| crystal | space group | case | functional | remark | result |
|---|---|---|---|---|---|
| triclinic ordered Ga0.5Al1.5O3 | P-1, #2 | n-type carriers | r2SCAN+SOC | - | Seebeck coefficient at 300 K (doping 1e+18 per cm³) -369 μV/K; Seebeck coefficient at 300 K (doping 1e+19 per cm³) -182 μV/K; Seebeck coefficient at 300 K (doping 1e+20 per cm³) -53 μV/K |
| orthorhombic TlF3 | Pnma, #62 | n-type carriers | HSE06+SOC | - | Seebeck coefficient at 300 K (doping 1e+18 per cm³) -352 μV/K; Seebeck coefficient at 300 K (doping 1e+19 per cm³) -167 μV/K; Seebeck coefficient at 300 K (doping 1e+20 per cm³) -47 μV/K |
| monoclinic ZrK2Ge2O7 | C2/c, #15 | holes | r2SCAN+SOC | - | Seebeck coefficient at 300 K (doping 1e+18 per cm³) 708 μV/K; Seebeck coefficient at 300 K (doping 1e+19 per cm³) 510 μV/K; Seebeck coefficient at 300 K (doping 1e+20 per cm³) 315 μV/K; Seebeck coefficient at 300 K (doping 1e+21 per cm³) 142 μV/K |
| InSbTe3 | R3m | electrons | r2SCAN+SOC | The undoped crystal's own electrons and holes change the coefficient by 10 μV/K or more up to 10¹⁹ per cm³ at 300 K, up to 10²⁰ at 600 K and up to 10²⁰ at 900 K, and the second set's often at heavier doping and lower temperature too. Those values hang on the overlap, and on giving electrons and holes the same relaxation time. r2SCAN can close a real gap. HSE06 gives these bands a gap of 0.12 eV | Seebeck coefficient at 300 K (doping 1e+18 per cm³) -79 μV/K; Seebeck coefficient at 300 K (doping 1e+19 per cm³) -120 μV/K; Seebeck coefficient at 300 K (doping 1e+20 per cm³) -126 μV/K; Seebeck coefficient at 300 K (doping 1e+21 per cm³) -41 μV/K |
| tetragonal WAl2O6 | P4_2/mnm, #136 | n-type carriers | r2SCAN+SOC | - | Seebeck coefficient at 300 K (doping 1e+18 per cm³) -516 μV/K; Seebeck coefficient at 300 K (doping 1e+19 per cm³) -320 μV/K; Seebeck coefficient at 300 K (doping 1e+20 per cm³) -142 μV/K; Seebeck coefficient at 300 K (doping 1e+21 per cm³) -40 μV/K |
| monoclinic In2S5 | Cc, #9 | holes | HSE06+SOC | - | Seebeck coefficient at 300 K (doping 1e+18 per cm³) 640 μV/K; Seebeck coefficient at 300 K (doping 1e+19 per cm³) 442 μV/K; Seebeck coefficient at 300 K (doping 1e+20 per cm³) 252 μV/K; Seebeck coefficient at 300 K (doping 1e+21 per cm³) 81 μV/K |
| MoO3 | Pna21 | holes | HSE06+SOC | - | Seebeck coefficient at 300 K (doping 1e+18 per cm³) 770 μV/K; Seebeck coefficient at 300 K (doping 1e+19 per cm³) 572 μV/K; Seebeck coefficient at 300 K (doping 1e+20 per cm³) 377 μV/K; Seebeck coefficient at 300 K (doping 1e+21 per cm³) 196 μV/K |
| rhombohedral PtS2 | R-3m, #166 | n-type carriers | r2SCAN+SOC | - | Seebeck coefficient at 300 K (doping 1e+18 per cm³) -559 μV/K; Seebeck coefficient at 300 K (doping 1e+19 per cm³) -362 μV/K; Seebeck coefficient at 300 K (doping 1e+20 per cm³) -179 μV/K; Seebeck coefficient at 300 K (doping 1e+21 per cm³) -83 μV/K |